Computed values

Ir(hfac)(CO)$_{2}$* → Ir(hfac)(CO)* + CO* step on an iridium(211) surface precovered with 2.2 silicon atoms per nm², 1.82 nm² cell, hfac: hexafluoroacetylacetonate by harmonic transition-state theory on optB88-vdW//rev-vdW-DF2 (remark: the same calculation in rev-vdW-DF2 missed its lab check on clean surfaces' barriers; may be too fast, as any rise to the separated fragments isn't counted) => base-10 logarithm of the forward reaction rate constant in s⁻¹ at 200 °C 12.7, base-10 logarithm of the forward reaction rate constant in s⁻¹ at 300 °C 12.8, base-10 logarithm of the forward reaction rate constant in s⁻¹ at 400 °C 12.9, log10 of the fraction of gas-phase collisions with the surface that lead to reaction at 300 °C 0.0